DFT results

With DFT (r2SCAN), we obtain for tetragonal H4LaY (P4/nmm, tetragonal) (remark: the crystal is unstable) a H2 release energy of 2.12 eV per molecule.
With r2SCANh, we obtain for orthorhombic LiAlH4 (lithium aluminum hydride) (Cmmm, orthorhombic) (remark: the crystal is unstable) a H2 release energy of 0.20 eV per molecule.
Calculations on Mg3Mo2H18 (P-3) with r2SCANh yield a H2 release energy of 0.10 eV per molecule and a mass of H2 liberated in step 1 per unit mass of starting material of 4.27 %.
Calculations on tetragonal Ca2H5LiRh (P4/mmm, tetragonal) with DFT (r2SCAN) yield a H2 release energy of 1.73 eV per molecule and a mass of H2 liberated in step 1 per unit mass of starting material of 0.86 %.
Calculations on Cs2FeH8 (I-42m) with DFT (r2SCAN) yield a H2 release energy of 0.20 eV per molecule and a mass of H2 liberated in step 1 per unit mass of starting material of 0.61 %.
With r2SCANh, we obtain for alpha-MgH2 (P42/mnm) a H2 release energy of 0.82 eV per molecule and a mass of H2 liberated in step 1 per unit mass of starting material of 7.66 %.
Calculations on SrSiH6 (C2/c) with DFT (r2SCAN) yield a H2 release energy of 0.13 eV per molecule and a mass of H2 liberated in step 1 per unit mass of starting material of 3.31 %.
With DFT (r2SCAN), we obtain for cubic H6LiMgRh (F-43m, cubic) a H2 release energy of 0.63 eV per molecule and a mass of H2 liberated in step 1 per unit mass of starting material of 1.44 %.
With DFT (r2SCAN), we obtain for LaMg2H7 (P41212) a H2 release energy of 0.80 eV per molecule and a mass of H2 liberated in step 1 per unit mass of starting material of 2.07 %.
Calculations on monoclinic Be2H6Mg (C2/c, monoclinic) (species: H2, start: crystal) with r2SCANh (remark: the crystal is unstable) yield a H2 release energy of 0.24 eV per molecule.
Calculations on cubic AlH6NaRu (F-43m, cubic) with DFT (r2SCAN) (remark: the crystal is unstable) yield a H2 release energy of -1.06 eV per molecule.
Calculations on trigonal CrH6K2Li (P-3m1, trigonal) with DFT (r2SCAN) yield a H2 release energy of 0.83 eV per molecule and a mass of H2 liberated in step 1 per unit mass of starting material of 2.11 %.
Calculations on monoclinic Ga5Ge7H41K12 (Pm, monoclinic) with DFT (r2SCAN) yield a H2 release energy of 0.19 eV per molecule.
Calculations on trigonal B6H24LaSc (P-31c, trigonal) with r2SCANh (remark: the crystal is unstable) yield a H2 release energy of 0.16 eV per molecule.
Calculations on tetragonal H4MnV (P4/mmm, tetragonal) with DFT (r2SCAN) yield a H2 release energy of 0.14 eV per molecule and a mass of H2 liberated in step 1 per unit mass of starting material of 0.92 %.
With r2SCANh, we obtain for cubic B6CaH24Hf (Fm-3, cubic) (remark: the crystal is unstable) a H2 release energy of -0.01 eV per molecule.